First-principles data

interstitial C at the asymmetric 86° grain boundary (8 -9 1 5)/(4 -3 -1 -15) in hcp Ru, site ranked 80 of 84 from the most stable by a learned potential, 0.97 solute atoms per nm² by DFT (r2SCAN) (remark: not checked against measurements) -> E_seg relative to the most stable site in bulk Ru (negative if bound) 0.80 eV